Computed values

Compound	Space group	Theory	Result
C16H16BLiO20	I-4	r2SCAN+rVV10	electron mass (in the ab plane) 41 m_e; electron mass (along c) 48 m_e
K8I3Br4Cl	R-3m	r2SCAN+rVV10	electron mass (in the ab plane) 0.39 m_e; electron mass (along c) 0.38 m_e
LiGaI3	P21/m	r2SCAN+rVV10	electron mass (along b) 0.97 m_e; electron mass (at 14° from c) 1.1 m_e; electron mass (at 14° from the normal to the bc plane) 5.5 m_e
yttrium orthoborate	Cmcm	r2SCAN	electron mass (along a) 0.48 m_e; electron mass (along c) 0.90 m_e; electron mass (along b) 2.0 m_e
RbAu(SeO4)2	C2/m	r2SCAN	electron mass (along b) 0.70 m_e; electron mass (at 13° from the normal to the bc plane) 20 m_e
RbScGeTe3	P21/m	r2SCAN+rVV10	electron mass (along b) 0.14 m_e; electron mass (at 4° from a) 1.8 m_e; electron mass (at 4° from the normal to the ab plane) 7.2 m_e
InCr5S8	C2/m	r2SCAN	electron mass (along b) 0.82 m_e; electron mass (at 12° from [101]) 3.0 m_e; electron mass (at 26° from c) 16 m_e
CaBi2ScO6	R3	r2SCAN	electron mass (in the ab plane) 1.2 m_e; electron mass (along c) 1.0 m_e
Ba5TaN5	Pbcm	r2SCAN	electron mass (along b) 0.42 m_e; electron mass (along c) 0.53 m_e; electron mass (along a) 0.64 m_e
Ca3Al3NbSi2O14	P321	r2SCAN	electron mass (along c) 1.3 m_e
KRhF6	R-3m	r2SCAN	electron mass (in the ab plane) 20 m_e; electron mass (along c) 28 m_e
C11H17NO6	P21	r2SCAN+rVV10	electron mass (at 8° from the normal to the ab plane) 22 m_e
In2SnS4	Cmcm	r2SCAN	electron mass (along c) 0.26 m_e; electron mass (along a) 0.33 m_e; electron mass (along b) 0.37 m_e
GdErAg2S4	Cmm2	r2SCAN	electron mass (along a) 0.48 m_e; electron mass (along c) 0.54 m_e; electron mass (along b) 0.87 m_e
RhAsP	P21/c	r2SCAN	electron mass (at 8° from [101]) 1.1 m_e; electron mass (at 7° from [10−1]) 2.0 m_e; electron mass (along b) 2.2 m_e
Er(IO3)3·2H2O	P-1	r2SCAN+rVV10	electron mass (at 13° from [10−1]) 1.4 m_e; electron mass (at 9° from [101]) 6.2 m_e; electron mass (at 10° from the normal to the ac plane) 7.7 m_e